compound & space group & system & functional & calculated bandgap energy [eV] & observed \\
\hline
MoO$_8$SiY$_2$ & I$\bar{4}$, #82 & biaxially strained by +2.4% in the (001) plane, cell otherwise fixed & hybrid DFT (HSE06) & 3.61 & - \\
Al$_5$RuTi & P4/mmm, #123 & - & hybrid DFT (HSE06) & 0.00 & - \\
CdHg2Zn2Te5 & R3m & - & DD-r²SCANH+SOC & 0.65 & - \\
Cu$_2$Ti & Fd$\bar{3}$m, #227 & - & DFT (LDA) & 0.00 & - \\
KAuO$_2$ (potassium aurate) & Cmcm, #63 & under biaxial strain of -0.75% in the (001) plane & hybrid DFT (HSE06) & 3.22 & - \\
O$_6$SnSr$_2$Zr & C2/m, #12 & - & DFT (PBEsol) & 3.98 & - \\
Si$_6$TiV$_2$ & C222, #21 & in the TiNb$_2$Si$_6$ lattice & DFT (r2SCAN) & 0.00 & - \\
ordered Mg$_{0.25}$Hg$_{0.125}$Zn$_{0.625}$S & P3m1, #156 & - & hybrid DFT (HSE06) & 2.17 & - \\
Hg$_3$Se$_2$Te & Pmm2, #25 & - & rVV10 & 0.00 & - \\
MgO & Fm-3m & +1.6% uniaxial strain along [110], other dimensions held & DFT (LDA) & 4.48 & unstrained MgO (Fm-3m): band gap 7.7 eV (approximate) \\
Ge$_2$SSnTe$_2$ & P3m1, #156 & under 2 GPa pressure & r²SCAN-L & 0.59 & - \\
In5AlN3P3 & P3m1 & - & DFT (LDA) & 0.00 & - \\